Computed values

Q: What does PET-OMat-S (machine-learned potential) give for Ti4MoWAl6 [C2/m] (+1.6% uniaxial strain along [010])?
A: The frequency of the lowest Γ-point optical mode (negative values denote imaginary frequencies) is 111.4 cm⁻¹.

Task: estimate the HSE12s result for O3-LiMoO₂ (under 2 GPa pressure).
Answer: frequency of the lowest Γ-point optical mode (negative values denote imaginary frequencies) 271.4 cm⁻¹

Q: What does PBEsol give for tetragonal YInSc₂Te₂ [P4mm, No. 99]?
A: The frequency of the lowest Γ-point optical mode (negative values denote imaginary frequencies) is 39.04 cm⁻¹.

Task: estimate the HSE06+D3(BJ) result for orthorhombic InGaS₂Se [Cmc2₁, No. 36] (uniaxial strain ∥ [010]: -2.25%).
Answer: frequency of the lowest Γ-point optical mode (negative values denote imaginary frequencies) 44.61 cm⁻¹

Q: What does PET-MAD-S 1.6 (machine-learned potential) give for ScZrPSe [R3m]?
A: The frequency of the lowest Γ-point optical mode (negative values denote imaginary frequencies) is 148.4 cm⁻¹.

Q: What does PBEsol give for tetragonal ZrPd₅Ga [P4/mmm, No. 123]?
A: The frequency of the lowest Γ-point optical mode (negative values denote imaginary frequencies) is 107.8 cm⁻¹, the ρab (phonon-limited, 300 K) is 5.782 uOhm cm, the e-ph resistivity at 300 K (I ∥ c) is 8.224 uOhm cm, the EPC constant λ is 0.085 and the mean free path le of conduction electrons at 300 K is 40.41 nm.

Task: estimate the PBEsol result for orthorhombic AgAlO₂ [Pna2₁, No. 33] ([001]–[010] shear strain: +1.2%).
Answer: frequency of the lowest Γ-point optical mode (negative values denote imaginary frequencies) 46.20 cm⁻¹

Task: estimate the PET-OMat-S (machine-learned potential) result for Hf2RhNiCu2Al2 [P-4m2].
Answer: frequency of the lowest Γ-point optical mode (negative values denote imaginary frequencies) 48.22 cm⁻¹

Task: estimate the r2SCAN result for tetragonal SrCu₂S₂ [I4/mmm, No. 139].
Answer: frequency of the lowest Γ-point optical mode (negative values denote imaginary frequencies) 72.98 cm⁻¹

Task: estimate the r2SCAN result for tetragonal In₂AlP₂As [I4̄m2, No. 119] (under 1 GPa pressure).
Answer: frequency of the lowest Γ-point optical mode (negative values denote imaginary frequencies) 58.54 cm⁻¹, κl,avg (300 K) 22.85 W m-1 K-1, κL perpendicular to c at 300 K 26.36 W m-1 K-1 and isotropic average of the lattice thermal conductivity tensor at 300 K in the absence of isotopic disorder 22.89 W m-1 K-1

Task: estimate the SevenNet-0+D3(BJ) (machine-learned potential) result for OsRuFe2P8 [C2/m] (-1% uniaxial strain along [001]).
Answer: frequency of the lowest Γ-point optical mode (negative values denote imaginary frequencies) -147.0 cm⁻¹

Q: What does PET-OMat-S (machine-learned potential) give for rhombohedral Ga₇N₂P₂As₃ [R3m, No. 160] (biaxially strained by +1.5% in the (0001) plane, cell otherwise fixed)?
A: The frequency of the lowest Γ-point optical mode (negative values denote imaginary frequencies) is 36.57 cm⁻¹.

Task: estimate the r2SCAN+rVV10 result for sudovikovite (PtSe₂) (with the lattice vectors of CrSe₂).
Answer: frequency of the lowest Γ-point optical mode (negative values denote imaginary frequencies) 184.1 cm⁻¹

Task: estimate the PBEsol result for trigonal BaPdBiO₆ [P312, No. 149].
Answer: frequency of the lowest Γ-point optical mode (negative values denote imaginary frequencies) 89.38 cm⁻¹

Task: estimate the HSE06 result for trigonal BaCaLi₂Zn₂ [P3̄m1, No. 164].
Answer: frequency of the lowest Γ-point optical mode (negative values denote imaginary frequencies) 50.01 cm⁻¹

Task: estimate the PET-OMat-S+D3(BJ) (machine-learned potential) result for RbMg4P2As [P4/mmm] (+1.2% uniaxial strain along [100]).
Answer: frequency of the lowest Γ-point optical mode (negative values denote imaginary frequencies) 46.20 cm⁻¹